Simulation summary

FrBiF6 in R-3; DFT-PBEsol; electron effective mass 1.03 m_0